BaCdSbF in P4/nmm / PBEsol / enthalpy of formation -1.8 eV atom⁻¹